Calculated properties

formula & theory & remark & result \\
\hline
I-42d MgSiAs2(110) on I-42d ZnGeAs2(110) & r2SCAN+rVV10 & - & W$_{sep}$ 1.66 J/m²; shortest interfacial contact distance 2.38 Å; interfacial dipole -0.31 eV \\
Ru(0001)–LaGaO$_3$(120) interface & r2SCAN+rVV10 & the interface didn't stay intact; this method failed a lab check: a work of adhesion's change between two substrates & W$_{sep}$ 1.60 J/m²; interfacial work of adhesion (bounded above by 2γ of the metal) 1.60 J/m²; contact angle (CA) 120 ° \\
Rh(111)–Na$_2$O(111) interface & r2SCAN+rVV10 & this method failed a lab check: a work of adhesion's change between two substrates & W$_{sep}$ 0.73 J/m²; interfacial work of adhesion (bounded above by 2γ of the metal) 0.73 J/m²; contact angle (CA) 137 ° \\
Co(0001)–Li$_3$PO$_4$(110) interface & r2SCAN+rVV10 & this method failed a lab check: a work of adhesion's change between two substrates & W$_{sep}$ 0.65 J/m²; interfacial work of adhesion (bounded above by 2γ of the metal) 0.65 J/m²; contact angle (CA) 138 ° \\